Computed values

| formula | space group | theory | result |
|---|---|---|---|
| CaGeTe2 | Pm | HSE06 with spin-orbit coupling | minimum direct gap minus fundamental gap from HSE06 with spin-orbit coupling 0.06 eV; SOC-induced band gap narrowing (HSE06) 0.19 eV |
| AlAsSe3 | Cmc2_1 | rev-vdW-DF2 | cell volume per atom 22.8 Å³/atom |